Simulation summary

Compound, Symmetry, Functional, Result
L10 CoNi, "P4/mmm, no. 123", r2SCAN meta-GGA, theoretical density 9.20 g/cm3; energy relative to the most stable decomposition products 3 meV atom⁻¹; atomization energy per atom 4.68 eV/atom; density of states at the Fermi level 0.61 per eV per atom
Pt5InSi, "P4/mmm, no. 123", r2SCAN meta-GGA, bulk elastic modulus 221 GPa